Q: What does PET-MAD-S 1.6+D3(BJ) (machine-learned potential) give for the (100) surface of Ga2AlAsSb2 (space group Imm2) (8.6 Å film)?
A: The γ_surf is 0.76 J/m².

Q: What does GGA-PBE give for the (0001) face of Al3Cu2 (space group P-3m1, no. 164) (10.1 Å film)?
A: The γ_surf is 1.21 J/m².

Task: estimate the vdW-DF result for the (110) surface of SrZn2N2 (space group P2/m) (10.2 Å film) (remark: doubtful: it includes the strain energy of another functional's geometry).
Answer: γ_surf 0.33 J/m²

Task: estimate the GGA-PBEsol result for the (001) face of B20 cobalt monosilicide (11.0 Å film).
Answer: γ_surf 2.26 J/m²

Task: estimate the GGA-PBEsol result for the (100) face of tetragonal zirconia (3.6 Å film).
Answer: γ_surf 0.95 J/m²
Measurements on ZrO2 (tetragonal, P42/nmc) find a mean surface energy of 0.9 J/m² (powder, nanostructure, surface enthalpy, nanocrystalline, area from XRD crystallite size, oxide melt solution calorimetry).

Task: estimate the PET-OMat-S (machine-learned potential) result for the (100) face of AlGa2NAs2 (space group Imm2, no. 44) (7.4 Å film).
Answer: γ_surf 0.51 J/m²

Q: What does GGA-PBEsol give for the (100) surface of Pd2SnGe (space group Pmn21) (3.6 Å film) (remark: doubtful: it includes the strain energy of another functional's geometry)?
A: The γ_surf is 1.10 J/m².

Q: What does MEAM (force field) give for the (100) face of Ni6Pt (space group C2/m, no. 12) (5.0 Å film)?
A: The γ_surf is 1.74 J/m².